Computed values

| compound | space group | case | method | remark | energy of formation [eV] |
|---|---|---|---|---|---|
| BaIrZnIn | R3m, #160 | neutral interstitial barium (Ba_i), 32-site supercell, all Δμ = 0 relative to the elemental phases | optB88-vdW | doubtful: it includes the strain energy of another functional's geometry | 1.67 |